- aqueous cleavage of the Si-Si bond of Si(SiH3)(CH3)(OH)-SiH3 (a cluster model of silicon with carbon) by HF2⁻, extra explicit waters: 3, etchant: 1 M, mechanism: associative: LC-ωPBE-D3(BJ)/SMD//B3LYP-D4 (remark: this method missed its lab check; the change with temperature is unreliable) log10 of the Eyring rate per bond in s⁻¹ (80 °C, 1 mol/L of etchant) -1.5
- the aqueous cleavage of the Si-N bond of SiH(NH2)2-NHSiH3 (a cluster model of hydrogen-rich nitride or polysilazane) by acid hydrolysis with H3O⁺, 3 further explicit waters, etchant at 1 mol/L, associative path: r2SCAN-D4/SMD//B3LYP-D4 (remark: this method missed its lab check; the change with temperature is unreliable; probably overstates the barrier, as another protonated group would leave first; another path, with a much lower barrier, may be taken instead; ωB97M-V's Si-N barriers are far below those from measured etch rates) log10 of the Eyring rate per bond in s⁻¹ (80 °C, 1 mol/L of etchant) 5.9, log10 of the Eyring rate per bond in s⁻¹ (160 °C, 1 mol/L of etchant) 6.8
- reaction in water of the H2F3⁻ anion with the silicon nitride model compound Si(NH2)2(OH)-NHSiH3 to break the Si–N bond, extra explicit waters: 3, etchant: 1 M, mechanism: associative: PBE0-D3(BJ)/SMD//B3LYP-D4 (remark: this method missed its lab check; the change with temperature is unreliable; probably overstates the barrier, as another protonated group would leave first; ωB97M-V's Si-N barriers are far below those from measured etch rates) log10 of the Eyring rate per bond in s⁻¹ (80 °C, 1 mol/L of etchant) 6.1
- the aqueous cleavage of the Ge-Ge bond of GeH(GeH3)F-GeH3 (a cluster model of germanium) by OH⁻, 3 further explicit waters, etchant at 1 mol/L, associative path: ωB97M-V/C-PCM//B3LYP-D4 (remark: this method missed its lab check; the change with temperature is unreliable; ωB97M-V's barriers for Ge and SiGe are far above those from measured etch rates) log10 of the Eyring rate per bond in s⁻¹ (80 °C, 1 mol/L of etchant) 0.0
- aqueous cleavage of the Si-O bond of Si(OH)2-O in the ring Si(OH)2O(SiH2O)4 (a cluster model of SiO2) by F⁻, extra explicit waters: 3, etchant: 1 M, mechanism: associative: PBE0-D3(BJ)/SMD//B3LYP-D4 (remark: this method missed its lab check; the change with temperature is unreliable) log10 of the Eyring rate per bond in s⁻¹ (80 °C, 1 mol/L of etchant) 2.5
- reaction in water of the OH⁻ anion with the silicon nitride model compound Si(NH2)3-NHSi(OH)3 to break the Si–N bond, extra explicit waters: 3, etchant: 1 M, mechanism: associative: LC-ωPBE-D3(BJ)/SMD//B3LYP-D4 (remark: this method missed its lab check; the change with temperature is unreliable; ωB97M-V's Si-N barriers are far below those from measured etch rates) log10 of the Eyring rate per bond in s⁻¹ (80 °C, 1 mol/L of etchant) 3.4
- the aqueous cleavage of the Ge-Sn bond of GeF3-SnH3 (a cluster model of GeSn) by HF2⁻, 3 further explicit waters, etchant at 1 mol/L, associative path: LC-ωPBE-D3(BJ)/SMD//B3LYP-D4 (remark: this method missed its lab check; the change with temperature is unreliable; B3LYP-D4 and ωB97M-V disagree, so the saddle may be misplaced) log10 of the Eyring rate per bond in s⁻¹ (80 °C, 1 mol/L of etchant) -8.7
- Hf–O bond cleavage in Hf(OH)3-OHf(OH)3 (a cluster model of HfO2) by H2SO4 in aqueous solution, explicit solvation by 3 extra waters, 1 molar etchant in preassociated form, bond from metal to entering group formed first: ωB97M-V/C-PCM//B3LYP-D4 (remark: this method missed its lab check; the change with temperature is unreliable; the metal has fewer neighbors than in many solids, so may react far more easily than its film; the metal may hold too few waters; ωB97M-V's barriers on metals are below measured ones; forms with a further bridge, which can be much lower, were left out) log10 of the Eyring rate per bond in s⁻¹ (80 °C, 1 mol/L of preassociated etchant) 0.5, log10 of the Eyring rate per bond in s⁻¹ (160 °C, 1 mol/L of preassociated etchant) 2.8
- aqueous cleavage of the Si-C bond of Si(OH)3-CH2OH (a cluster model of a low-k film, as made or after a plasma) by acid hydrolysis with H3O⁺, 3 additional explicit water molecules, 1 M etchant, dissociative pathway: DLPNO-CCSD(T)/CBS//B3LYP-D4 plus ωB97M-V/SMD solvation (remark: this method missed its lab check; the change with temperature is unreliable; probably too high, as the hydronium must stay beside the bond) log10 of the Eyring rate per bond in s⁻¹ (80 °C, 1 mol/L of etchant) -17.8, log10 of the Eyring rate per bond in s⁻¹ (160 °C, 1 mol/L of etchant) -14.0
- Si-H cleavage by HF(aq) in Si(OH)2F-H, extra explicit waters: 3, etchant: 1 M, mechanism: associative: PBE0-D3(BJ)/SMD//B3LYP-D4 (remark: this method missed its lab check; the change with temperature is unreliable) log10 of the Eyring rate per bond in s⁻¹ (80 °C, 1 mol/L of etchant) 1.8
- scission of the Si–N bond in a corner Si(OH)-NH moiety of the Si4(NH)6 cage, a molecular model of silicon nitride with H substituents at the remaining corners, by aqueous HF2⁻, direct mechanism with no adduct intermediate, 3 additional explicit waters, etchant concentration 1 mol/L: ωB97M-V/C-PCM//B3LYP-D4 (remark: this method missed its lab check; the change with temperature is unreliable; ωB97M-V's Si-N barriers are far below those from measured etch rates) log10 of the Eyring rate per bond in s⁻¹ (80 °C, 1 mol/L of etchant) 2.6
- In–Sb bond cleavage in In(OH)2(H2O)-SbH2 (a cluster model of InSb) by HCl in aqueous solution, explicit solvation by 3 extra waters, 1 molar etchant in preassociated form, bond from metal to entering group formed first: PBE0-D3(BJ)/SMD//B3LYP-D4 (remark: this method missed its lab check; the change with temperature is unreliable; the metal has fewer neighbors than in many solids, so may react far more easily than its film; the metal may hold too few waters; ωB97M-V's barriers on metals are below measured ones) log10 of the Eyring rate per bond in s⁻¹ (80 °C, 1 mol/L of preassociated etchant) -6.3